low-density a-InGaZnO4 (ρ = 5.53 g/cm³), Zn atom (bonded to 4 O; 2.93 Å from the defect) at an O vacancy holding one H (charge -1; as H on metal; the missing O was bonded to 1 In, 2 Ga and 1 Zn; nearest metals Ga at 1.8 Å, In at 2.5 Å, Ga at 2.5 Å, Zn at 2.7 Å and Zn at 2.9 Å); HSE06 on r2SCAN geometries (remark: such values missed their lab check; a learned potential made the glass; it may ionize in a larger cell; metals trap two of the electrons, and in HSE06 such forms are almost never as stable as charge +1; includes a lasting rearrangement of the glass); ⁶⁷Zn quadrupolar coupling constant C_Q 30.2 MHz
a-GaZnO (Ga:Zn = 1:2), Zn atom (bonded to 4 O at 1.88 to 1.99 Å), undefected host, quenched structure no. 2; r2SCAN with semicore states (remark: such values missed their lab check; a learned potential made the glass); ⁶⁷Zn quadrupolar coupling constant C_Q 27.5 MHz